Within GGA-PBEsol, Pd substituting for Ni (next to 4 Cu and 8 Ni) in Ni3Cu [C2/m] (1 in 27) is found to have a substitution energy of 0.13 eV. Within EV93, Hg2Zn3Te5 [Cm] is found to have a mean electron effective mass of 0.07 electron masses. The (11-20) face of trigonal ordered Hf0.75Ti0.25As [P3m1] (3.7 Å film) was studied in SOGGA, where its density of states within about 0.2 eV of the Fermi level equals 0.585 states/eV per atom. Bi substituting for Sb in K2Pb2AsSb [P3m1] (1 in 4) was studied in revTPSS (remark: doubtful: it includes the strain energy of another functional's geometry), where its substitution energy equals 0.25 eV.